Q: What does r²SCAN give for Hf2CuGe2 (C2/m)?
A: The calculated VBM–CBM gap is 0.00 eV.

Task: estimate the r²SCAN result for VCs2I6 (R-3m).
Answer: paramagnetic Curie–Weiss temperature 58 K

Q: What does r²SCAN give for SnRhAs (P21/c)?
A: The Rh 4d partial density of states at the Fermi level per eV per Rh atom is 0.31, the Sn 5s partial density of states at the Fermi level per eV per Sn atom is 0.031, the Sn 5p partial density of states at the Fermi level per eV per Sn atom is 0.39, the As 4s partial density of states at the Fermi level per eV per As atom is 0.030 and the As 4p partial density of states at the Fermi level per eV per As atom is 0.43.

Task: estimate the r2SCAN+rVV10 result for Bi4AuPd (P21/c).
Answer: atomic volume 26.6 Å^3/atom

Q: What does r²SCAN give for Ni2MnV (I4/mmm)?
A: The modulus of elasticity in shear is 89.6 GPa, the E is 229 GPa, the lateral contraction ratio ν is 0.28, the density is 7.90 g/cc, the bulk modulus B is 169 GPa and the universal anisotropy index A^U is 1.8.

Q: What does r²SCAN give for Li6MgBr2Cl6 (Fm-3m)?
A: The main component Vzz of the EFG tensor at Li is 0.00 ×10²¹ V/m², the main component Vzz of the EFG tensor at Mg is 0.00 ×10²¹ V/m², the main component Vzz of the EFG tensor at Br is 0.00 ×10²¹ V/m², the main component Vzz of the EFG tensor at Cl is 0.53 ×10²¹ V/m², the (Vxx − Vyy)/Vzz at the Cl site is 0.00 and the magnitude of e²qQ/h at the Cl site is 1.04 MHz.

Q: What does r²SCAN give for Pt5Ni4Mn (Pmmm)?
A: The E_form is -0.24 eV atom⁻¹.

Q: What does r²SCAN give for Sn3InNi (C2/m)?
A: The ρ × λ (worst axis) is 23.7 ×10⁻¹⁶ Ω m².

Q: What does r2SCAN+rVV10 give for BiZnBaAs (I4/mmm)?
A: The Ba 5d partial density of states at the Fermi level per eV per Ba atom is 0.15, the Zn 3d partial density of states at the Fermi level per eV per Zn atom is 0.001, the Bi 6s partial density of states at the Fermi level per eV per Bi atom is 0.018, the Bi 6p partial density of states at the Fermi level per eV per Bi atom is 0.24, the As 4s partial density of states at the Fermi level per eV per As atom is 0.001 and the As 4p partial density of states at the Fermi level per eV per As atom is 0.017.

Task: estimate the r²SCAN result for Zn6PdIrBa2 (Fm-3m).
Answer: atomic volume 23.2 Å^3/atom

Q: What does r2SCAN+rVV10 give for AgLaSrSe2S (Cmcm)?
A: The K/G is 2.10, the longitudinal speed of sound is 3.89 km s⁻¹, the transverse speed of sound is 2.10 km s⁻¹, the average acoustic velocity is 2.34 km s⁻¹, the TD is 235 K and the κph,min is 0.51 W m⁻¹ K⁻¹.

Task: estimate the r²SCAN result for TlCd2Ca3 (Cmmm).
Answer: mean Ca Bader volume 15.8 Å³, mean Cd Bader volume 39.0 Å³ and mean Tl Bader volume 42.7 Å³